DFT results

An O vacancy (charge 0; 5.2 Å into the amorphous SiO2 from the interface; nearest its centre are Si at 1.2 Å, Si at 1.4 Å and O at 2.2 Å) in a stack of SiO2 on (001) silicon (model 2) was studied in PBEsol on HSE06 geometries (remark: atoms' shifts narrowly missed their lab check; one small model of the interface), where its initial-state Si 2p binding-energy shift caused by the defect (one atom 3.8 Å from the defect's centre) equals 0.03 eV, its initial-state O 1s binding-energy shift caused by the defect (one atom 3.9 Å from the defect's centre) equals -0.03 eV and its initial-state Si 2p binding-energy shift caused by the defect (one atom 3.9 Å from the defect's centre) equals 0.00 eV.